Simulation summary

Task: estimate the DFT-HSE06 result for substitutional nitrogen (N_O) with additional hydrogen near the a-SiO2/a-InGaZnO4 heterointerface (1.3 angstroms inside the InGaZnO4 (amorphous) from interface 1) (remark: one site in one model).
Answer: net spin moment (charge state 0) 0.00 μB

Task: estimate the DFT-HSE06 result for vacant Al site near the boundary between Al2O3 and Al0.25Ga0.75N(0001) (3.4 Å into the Al0.25Ga0.75N from interface 1 (Ga-face (0001) Al0.25Ga0.75N against Al2O3), site bonded to 4 N) (remark: one site in one model; a broken-symmetry spin state).
Answer: net spin moment (charge state +1) 0.00 μB, shortest distance across the vacancy, N-N (charge state +1) 3.60 Å and largest Hirshfeld spin of one atom, on N (charge state +1) -0.80 μB

Task: estimate the DFT-HSE06 result for an O vacancy near the interface of orthorhombic HfO2(100) on amorphous SiO2 (3.0 Å into the orthorhombic HfO2 from interface 1, at a site bonded to 4 Hf) (remark: one site in one model).
Answer: net spin moment (charge state 0) 0.00 μB and shortest distance across the vacancy, Hf-Hf (charge state 0) 3.42 Å

Task: estimate the DFT-HSE06 result for N_O near the Al2O3/GaN(0001) interface (a-Al2O3 on Ga-face GaN(0001), interface 1, 0.8 Å into the a-Al2O3, 2 Al + 1 Ga neighbours) (remark: one site in one model).
Answer: net spin moment (charge state -1) 0.00 μB, length of the N atom's shortest bond, to Ga (charge state -1) 1.870 Å and intrinsic atomic orbital (IAO) charge of the N atom (charge state -1) -1.05 e

Q: What does DFT-HSE06 give for a near-interfacial As vacancy in the Al2O3/GaAs(001) heterostructure (Ga-terminated substrate) (4.7 Å deep in GaAs, measured from interface 1 (upper cation-terminated (001) face of GaAs against Al2O3), 4 Ga neighbours) (remark: one site in one model; the defect moves or rebonds away from this site)?
A: The net spin moment (charge state -2) is 1 μB, the shortest distance across the vacancy, Ga-Ga (charge state -2) is 2.49 Å and the largest Hirshfeld spin of one atom, on Ga (charge state -2) is 0.15 μB.

Task: estimate the DFT-HSE06 result for interstitial oxygen near the 4H-SiC(0001)/Al2O3 interface (0.4 Å into the amorphous Al2O3 from interface 2, the C face, (000-1), of 4H-SiC against Al2O3, bonded to 1 C + 2 Si at charge +2, bonded to 1 Al + 1 C at charge -2) (remark: one site in one model; involves a charge that breaks a bond of the interface's own).
Answer: net spin moment (charge state -1) 1 μB, length of the O atom's shortest bond, to C (charge state -1) 1.399 Å, intrinsic atomic orbital (IAO) charge of the O atom (charge state -1) -0.61 e and largest Hirshfeld spin of one atom, on C (charge state -1) 0.14 μB

Q: What does DFT-HSE06 give for a regular Hf atom (as a self-trapping site) near the interface of amorphous HfO2 on amorphous InGaZn4O7 (at a depth of 0.6 Å in amorphous HfO2 from interface 1, 5-fold coordinated by O) (remark: one site in one model)?
A: The net spin moment (charge state 0) is 0.00 μB.

Task: estimate the DFT-HSE06 result for vacant O site near the boundary between Al2SiO5 and GaN(0001) (1.5 Å into a-Al2SiO5, interface 2 = N-face (000-1) GaN in contact with Al2SiO5, site bonded to 2 Al + 1 Si) (remark: one site in one model).
Answer: net spin moment (charge state 0) 0.00 μB and shortest distance across the vacancy, Si-Al (charge state 0) 2.69 Å

Task: estimate the DFT-HSE06 result for V_Si near the SiO2/Si0.75Ge0.25(110) interface (Si0.75Ge0.25 pseudomorphic to Si) (d_int = 0.8 Å in Si0.75Ge0.25 (interface #2), 1NN shell: 1 O, 3 Si) (remark: one site in one model).
Answer: net spin moment (charge state -1) 1 μB, shortest distance across the vacancy, O-Si (charge state -1) 1.63 Å and largest Hirshfeld spin of one atom, on Si (charge state -1) 0.32 μB

Q: What does DFT-HSE06 give for interstitial O near the Si(111)/SiO2 interface (bonded to 2 Si (charge 0) or 2 Si (charge -2), 0.7 Å into Si from interface 1) (remark: one site in one model; its rebonding leaves an atom further out short of a bond)?
A: The net spin moment (charge state -1) is 1 μB, the length of the O atom's shortest bond, to Si (charge state -1) is 1.649 Å, the intrinsic atomic orbital (IAO) charge of the O atom (charge state -1) is -0.93 e and the largest Hirshfeld spin of one atom, on Si (charge state -1) is 0.48 μB.

Task: estimate the DFT-HSE06 result for vacant O site near the boundary between HfO2 and GaN(0001) (interface 1, GaN (0001) (Ga face)/amorphous HfO2, d = 3.7 Å into the HfO2, site bonded to 3 Hf atoms) (remark: one site in one model).
Answer: net spin moment (charge state +1) 1 μB, shortest distance across the vacancy, Hf-Hf (charge state +1) 3.61 Å and largest Hirshfeld spin of one atom, on Hf (charge state +1) 0.33 μB

Q: What does DFT-HSE06 give for Cl on N's site beside a vacancy of N in free-standing monolayer h-BN (remark: such sites, shapes and spins missed their lab check)?
A: The net spin moment (charge 0) is 1 μB, the distance from the Cl atom to its nearest neighbour, B (charge 0) is 1.83 Å, the Bader charge of the Cl atom (charge 0) is -0.71 e, the net spin moment (charge -1) is 0.0 μB, the distance from the Cl atom to its nearest neighbour, B (charge -1) is 1.94 Å and the Bader charge of the Cl atom (charge -1) is -0.73 e.

Q: What does DFT-HSE06 give for a Si vacancy near the interface of pseudomorphic Si0.5Ge0.5 on Si(001) (7.5 Å into the Si from interface 1, at a site bonded to 4 Si) (remark: one site in one model)?
A: The net spin moment (charge state -2) is 0.00 μB and the shortest distance across the vacancy, Si-Si (charge state -2) is 2.63 Å.

Task: estimate the DFT-HSE06 result for V_Ga near the Al2O3/In0.5Ga0.5As(110) interface (5.0 Å deep in In0.5Ga0.5As, measured from interface 1 (upper (110) face of In0.5Ga0.5As against Al2O3), 4 As neighbours) (remark: one site in one model; the defect moves or rebonds away from this site).
Answer: net spin moment (charge state +1) 0.00 μB and shortest distance across the vacancy, As-As (charge state +1) 2.47 Å

Task: estimate the DFT-HSE06 result for a Si vacancy–H complex near the HfO2/Si(001) interface (d = 3.1 Å into Si, interface 1: upper Si(001)/HfO2) (remark: one site in one model).
Answer: net spin moment (charge state -1) 0.00 μB, length of the H atom's shortest bond, to Si (charge state -1) 1.495 Å and intrinsic atomic orbital (IAO) charge of the H atom (charge state -1) -0.07 e

Task: estimate the DFT-HSE06 result for V_Ga near the SiO2/GaN(1-100) interface (depth 4.3 Å in GaN from interface 2, 4 N nearest neighbours) (remark: one site in one model; the defect moves or rebonds away from this site).
Answer: net spin moment (charge state +2) 1 μB, shortest distance across the vacancy, N-N (charge state +2) 1.12 Å and largest Hirshfeld spin of one atom, on Ga (charge state +2) 0.22 μB

Q: What does DFT-HSE06 give for Nb on Mo's site beside O on Te's site in free-standing monolayer 2H-MoTe2 (remark: such sites, shapes and spins missed their lab check)?
A: The net spin moment (charge +1) is 0.0 μB, the distance from the Nb atom to its nearest neighbour, O (charge +1) is 1.95 Å, the Bader charge of the Nb atom (charge +1) is 1.48 e, the distance from the O atom to its nearest neighbour, Nb (charge +1) is 1.95 Å, the Bader charge of the O atom (charge +1) is -1.17 e and the net spin moment (charge 0) is 1 μB.

Q: What does DFT-HSE06 give for interstitial H near the Al2O3/In-terminated InP(001) interface (1.7 Å into the InP from interface 2, the lower cation-terminated (001) face of InP against Al2O3, bonded to 1 P at charge +1, bonded to 1 P at charge -1) (remark: one site in one model)?
A: The net spin moment (charge state 0) is 1 μB, the length of the H atom's shortest bond, to P (charge state 0) is 1.416 Å, the intrinsic atomic orbital (IAO) charge of the H atom (charge state 0) is -0.01 e and the largest Hirshfeld spin of one atom, on In (charge state 0) is 0.32 μB.

Q: What does DFT-HSE06 give for a vacant Si site near the boundary between Si2N2O and a Si(001) substrate (7.8 Å into Si from interface 1, 4-fold Si-coordinated site) (remark: one site in one model)?
A: The net spin moment (charge state 0) is 0.00 μB and the shortest distance across the vacancy, Si-Si (charge state 0) is 2.85 Å.

Task: estimate the DFT-HSE06 result for O vacancy with added N near the amorphous ZrO2/amorphous Al2O3 interface (0.1 angstroms inside the Al2O3 (amorphous) from interface 1) (remark: one site in one model).
Answer: net spin moment (charge state +1) 0.00 μB, length of the N atom's shortest bond, to O (charge state +1) 1.502 Å and intrinsic atomic orbital (IAO) charge of the N atom (charge state +1) -0.61 e

Q: What does DFT-HSE06 give for a single O vacancy in the near-interface region of an amorphous Al2O3/(-201)-oriented β-Ga2O3 structure (at a depth of 3.1 Å in amorphous Al2O3 from interface 1, 3-fold coordinated by Al) (remark: one site in one model)?
A: The net spin moment (charge state 0) is 0.00 μB and the shortest distance across the vacancy, Al-Al (charge state 0) is 3.24 Å.

Q: What does DFT-HSE06 give for Al_Si near the SiO2/Al0.25Ga0.75N polar-face interfaces (interface 2, Al0.25Ga0.75N (000-1) (N face)/amorphous SiO2, d = 3.8 Å into the SiO2, site bonded to 4 O atoms) (remark: one site in one model)?
A: The net spin moment (charge state 0) is 1 μB, the length of the Al atom's shortest bond, to O (charge state 0) is 1.703 Å, the intrinsic atomic orbital (IAO) charge of the Al atom (charge state 0) is 1.42 e and the largest Hirshfeld spin of one atom, on O (charge state 0) is 0.46 μB.

Q: What does DFT-HSE06 give for near-interfacial V_O defect containing 2 added H atoms, a-HfO2 on a-Al2O3 (0.1 angstroms inside the Al2O3 (amorphous) from interface 1) (remark: one site in one model)?
A: The net spin moment (charge state +1) is 1 μB and the largest Hirshfeld spin of one atom, on Al (charge state +1) is 0.35 μB.

Q: What does DFT-HSE06 give for an O vacancy with added H and F near the interface of amorphous Al2O3 on amorphous InGaZnO4 (5.1 angstroms inside the Al2O3 (amorphous) from interface 1) (remark: one site in one model)?
A: The net spin moment (charge state +1) is 1 μB and the largest Hirshfeld spin of one atom, on H (charge state +1) is 0.43 μB.